Calculated properties

Crystal; Symmetry; System; Theory; Remark; Result; observed
CsRbSnCl6; F-43m; -; MACE-MPA-0 (machine-learned potential); -; volume per atom 33.2 A^3/atom; -
AlInGa2Zn2O8; Pm; -; DFT (LDA); -; mixing energy relative to InGaZnO4 and AlGaZnO4 in the R3m structure -6.678 meV/atom; -
gamma-cuprous chloride (110) surface; -; film thickness 16.8 Å; DFT-PBEsol; doubtful: the cells may differ in a second way, such as a distortion that only some of them made, so their differences needn't come from the stated change; surface energy per unit area -0.15 J/m^2; -
HfZr (11-20) surface; P-6m2; film thickness 7.9 Å; DFT-PBEsol; -; "average nearest-neighbor distance 2.992 angstrom; film thickness (nucleus to nucleus) 6.085 angstrom; shortest interatomic distance 2.972 angstrom"; -
platinum ditelluride (PtTe2); P-3m1; -; DFT-PBE; -; "a 4.086 angstrom; lattice parameter c 5.379 angstrom; crystallographic density Dx 9.614 g/cm^3; average nearest-neighbor distance 2.724 angstrom; shortest interatomic distance 2.724 angstrom"; a = 4.01, c = 5.201 Å (CdI2 type), density = 9.8 g/cm³ (CdI2 type, single crystal, slightly Pt-deficient, trace S, hydrostatic weighing)
VW2Si6 (001) surface; Immm; film thickness 4.8 Å; DFT-r2SCAN; -; workfunction 4.96 eV; -
Si2C3; I-4m2; neutral carbon monovacancy (V_C) (site 4 of 4), C-rich environment, 50 atoms per supercell; DFT-PBEsol; -; E_f 3.22 eV; -
PdPtS2; P2/m; -; DFT-PBE; -; bulk elastic modulus 115 GPa; -
AuCu5; -; (001)-cut slab, ~13 Å slab cut parallel to {111} of the cubic parent structure, with Mg occupying the outermost Cu sites; DFT-r2SCAN; -; calculated band gap Eg 0.00 eV; -
InGaSSe; R3m; substitutional iodine on the sulfur site (I_S) (next to 3 In), on 1 of 8 sublattice sites; SevenNet-l3i5 (machine-learned potential); doubtful: it includes the strain energy of another functional's geometry; substitution energy E_sub 0.33 eV; -
BiInSe3; -; Ca substituting for In in a sheet, under -0.8% of biaxial strain in its plane, 1 in 7; DFT-PBE; doubtful; workfunction 6.26 eV; -
anatase HfO2; I41/amd; -; DFT-r2SCAN; -; "a 3.979 angstrom; lattice parameter c 10.47 angstrom"; -
Ca4AsSbO (100) surface; I4mm; film thickness 4.6 Å; DFT-PBEsol; -; surface energy per unit area 0.73 J/m^2; -
Hf3C2N; I4/mmm; -; PET-OMat-S (machine-learned potential); -; bulk elastic modulus 245 GPa; -
TaNbN; P31m; neutral niobium monovacancy (V_Nb), supercell of 27 atoms; DFT-r2SCAN; -; average DOS within approximately ±0.4 eV of the Fermi level 0.356 states/eV per atom; -
W2S3Se; P3m1; As substituting for S (site 3 of 3), 1 in 12; DFT (LDA); doubtful: it includes the strain energy of another functional's geometry; substitution energy E_sub 2.11 eV; -
titanium monoxide (TiO); P-62m; (10-10) surface, film thickness 11.4 Å; DFT (LDA); -; average DOS within approximately ±0.2 eV of the Fermi level 0.583 states/eV per atom; -
γ''-Ni3Nb (100) surface; -; film thickness 5.5 Å; DFT-r2SCAN; doubtful: it includes the strain energy of another functional's geometry; surface energy per unit area 2.82 J/m^2; -
SnGeO4 (010) surface; P2_1/c; film thickness 4.7 Å; HSE06@PBE; -; calculated smallest valence-to-conduction band gap at the same k-point 3.511 eV; -
Sn2SSe; Pmn21; -; DFT (LDA); -; volume per atom 24.4 A^3/atom; -
cadmium silicon arsenide (CdSiAs2); -; (11-20)-cut slab, ≈8-Å-thick layer with the outermost As substituted by Sb, indices in the ordered crystal's lattice basis; DFT-PBE; -; electron affinity (EA) 4.42 eV; -
NbVN2; Pmm2; -; DFT-r2SCAN; -; average DOS within approximately ±0.4 eV of the Fermi level 0.147 states/eV per atom; -
MgCdZnO3; P3m1; neutral Zn-on-Mg antisite, 24-atom cell; PBEsol+D3(BJ); -; "calculated largest gap near EF 0.478 eV; calculated energy gap between occupied and unoccupied states 0.478 eV"; -
GeSi3C3Sn; R3m; -; SevenNet-0 (machine-learned potential); -; stiffness matrix element C44 47.53 GPa; -
W2MoGeSi5 (010) surface; Cm; film thickness 9.1 Å; r²SCAN+SOC; -; calculated band gap Eg 0.00 eV; -
β-Ag2Te; P21/c; (001) surface, 7.7 Å film; DFT-PBE; -; ionization potential (IP) 4.41 eV; -
Li2FCl; P3m1; (11-20) surface, 7.1 Å film; optB88-vdW; -; electron affinity (EA) 1.93 eV; -
D022 vanadium trialuminide (100) surface; I4/mmm; film thickness 3.8 Å; DFT-r2SCAN; -; workfunction 4.46 eV; -
CdH2 (111) surface; Fm-3m; film thickness 14.6 Å; DFT-HSE06; -; calculated band gap Eg 0.00 eV; -
PdNiZn2 (110) surface; Pmmm; film thickness 8.6 Å; DFT-PBE; -; average DOS within approximately ±0.2 eV of the Fermi level 0.382 states/eV per atom; -
Na2AuAs; Cmcm; -; optB88-vdW; -; formation energy from the elements -0.53 eV atom⁻¹; -
CdSnAs2; R-3m; (11-20) surface, 4.0 Å film; DFT-PBEsol; -; electron affinity (EA) 3.96 eV; CdSnAs2 (I-42d): electron affinity = 4.9 eV